C dangling bond with three Si neighbors and an added H atom near the polar 4H-SiC/SiO₂ interface in model 3, 0.9 Å deep in 4H-SiC, interface 2, C-face (000-1) 4H-SiC/SiO₂
functional: DFT-r2SCAN
remark: one site in one model; a lower structure may be missing; the same calculation in HSE06 missed its lab check
E_bind of H (isolated-atom reference, positive = stable against loss of the atom), same charge 0 with and without the atom: 4.32 eV
energy released on capture of an isolated hydrogen atom from vacuum (E_F − E_V = 0 in 4H-SiC): 4.32 eV
energy cost of removing the bound H as a free atom with E_F at mid-gap of 4H-SiC: 4.32 eV
H binding energy relative to the gas-phase atom (positive when bound, electron chemical potential at the 4H-SiC CBM): 3.12 eV

N replacing O, plus added H, near the interface of an amorphous HfO₂ layer on amorphous In₃GaZn₂O₈, 6.4 angstroms inside the In₃GaZn₂O₈ (amorphous) from interface 1
functional: DFT-r2SCAN
remark: one site in one model; includes a wider rearrangement of the stack; the passivant doesn't stay bonded at the defect; not checked against measurements
E_bind of H (isolated-atom reference, positive = stable against loss of the atom), same charge +3 with and without the atom: 3.98 eV
E_bind of H (isolated-atom reference, positive = stable against loss of the atom), same charge +1 with and without the atom: 3.95 eV
H binding energy with E_F at the valence band edge of a-In₃GaZn₂O₈ (free-atom reference, positive = bound): 4.58 eV
binding energy of H relative to a free H atom (positive if bound), Fermi level at midgap of amorphous In₃GaZn₂O₈: 3.74 eV

Ge on Ga's site with added H near the interface of amorphous SiO₂ on amorphous InGaZnO₄ (model 2), 4.1 angstroms inside the InGaZnO₄ (amorphous) from interface 1
functional: DFT-HSE06
remark: one site in one model; not checked against measurements
H binding energy with E_F at the valence band edge of a-InGaZnO₄ (free-atom reference, positive = bound): 5.20 eV
binding energy of H relative to a free H atom (positive if bound), Fermi level at midgap of amorphous InGaZnO₄: 3.88 eV
energy released on binding a free H atom, with the Fermi level at the conduction-band minimum of amorphous InGaZnO₄: 2.57 eV

Al replacing Ga, plus added H, near the interface of an amorphous Al₂O₃ layer on amorphous InGaZnO₄, 0.4 angstroms inside the InGaZnO₄ (amorphous) from interface 1
functional: DFT-r2SCAN
remark: one site in one model; not checked against measurements
H binding energy with E_F at the valence band edge of a-InGaZnO₄ (free-atom reference, positive = bound): 5.14 eV
binding energy of H relative to a free H atom (positive if bound), Fermi level at midgap of amorphous InGaZnO₄: 4.38 eV
energy released on binding a free H atom, with the Fermi level at the conduction-band minimum of amorphous InGaZnO₄: 3.63 eV

SiO₂/Si(110), Si dangling bond (backed by three Si, a centre of the Pb family) with added H near the interface, 0.8 Å deep in Si, measured from interface 2
functional: DFT-HSE06
remark: one site in one model; a lower structure may be missing; this method missed its lab check
E_bind of H (isolated-atom reference, positive = stable against loss of the atom), same charge 0 with and without the atom: 3.36 eV
hydrogen binding energy referenced to the free atom for a Fermi level at the silicon valence band edge (positive when bound): 3.19 eV
binding energy referenced to a single H atom in vacuum (Fermi level midway between the Si VBM and CBM, positive for exothermic binding): 3.36 eV
E_b vs. free H atom (E_F = E_C of Si, positive if bound): 3.36 eV

Si replacing Ga, plus added H, near the interface of an amorphous Al₂O₃ layer on amorphous InGa₃Zn₂O₈, 2.0 angstroms inside the InGa₃Zn₂O₈ (amorphous) from interface 1
functional: HISS
remark: one site in one model; the passivant doesn't stay bonded at the defect; its depth differs with its charge; not checked against measurements
H binding energy with E_F at the valence band edge of a-InGa₃Zn₂O₈ (free-atom reference, positive = bound): 5.94 eV
binding energy of H relative to a free H atom (positive if bound), Fermi level at midgap of amorphous InGa₃Zn₂O₈: 4.03 eV

In-deficient site (V_In) with added H close to the a-Al₂O₃/a-In₃GaZn₂O₈ interface, 2.3 angstroms inside the In₃GaZn₂O₈ (amorphous) from interface 1
functional: DFT-HSE06
remark: one site in one model; includes a wider rearrangement of the stack; not checked against measurements
E_bind of H (isolated-atom reference, positive = stable against loss of the atom), same charge -1 with and without the atom: 3.78 eV